GaIBr [C2/m] was studied in PET-OMat-S+D3(BJ) (machine-learned potential), where its bulk modulus equals 10 GPa.
Bi2Ir [Fm-3m] was studied in PET-OMAD-S (machine-learned potential), where its bulk modulus equals 105 GPa.
Within r²SCAN, the barium ruthenium zinc nitride Ba2RuZnN [P4/mmm] is found to have a bulk modulus of 60 GPa.
the yttrium indium oxide Y3InO6 [R3] was studied in GGA-PBEsol, where its bulk modulus equals 150 GPa.
ErBa2PO6 [Fm-3m] was studied in MACE-MPA-0 (machine-learned potential), where its bulk modulus equals 132 GPa.
lithium thiogallate [P-4m2] was studied in GGA-PBEsol, where its bulk modulus equals 51 GPa.
Within PET-MAD-S 1.6 (machine-learned potential), GaRbPH [P3m1] is found to have a bulk modulus of 41 GPa.
the niobium cobalt aluminum germanide Nb3CoAl3Ge2 [P-62m] was studied in GGA-PBEsol, where its bulk modulus equals 170 GPa.
Within GGA-PBEsol, Zn5PbS4Te2 [Cm] is found to have a bulk modulus of 49 GPa.
Within GGA-PBEsol, ordered PbSi0.5Ge1.5 [P3m1] is found to have a bulk modulus of 50 GPa.
Within GGA-PBEsol, the hafnium tin zirconium oxide HfSn3Zr4O2 [Fmmm] is found to have a bulk modulus of 114 GPa.
ordered Ta0.5Nb0.5W [C2/m] was studied in SevenNet-l3i5 (machine-learned potential), where its bulk modulus equals 248 GPa.